DFT results

| formula | space group | case | experimental value | theory | remark | result |
|---|---|---|---|---|---|---|
| CuAu-ordered GaAs0.5P0.5 | - | - | GaAs0.5P0.5 (alloy, F-43m): band gap = 2.05 eV | rSCAN | - | calculated bandgap energy 1.51 eV |
| Zr2AlC MAX phase | P63/mmc | (11-20) surface, 4.9 Å film | - | DFT-LDA | - | electronic DOS in a window of about ±0.2 eV centered on the Fermi energy 0.805 states/eV per atom |
| (10-10)-oriented NiAs-type SnCu surface | - | t_film = 10.6 Å | - | PET-OMAD-S (machine-learned potential) | - | surface energy σ 0.89 J/m^2 |
| (101)-oriented SrCo2As2 surface | I4/mmm | t_film = 3.7 Å | - | r²SCAN | doubtful | WF 4.39 eV |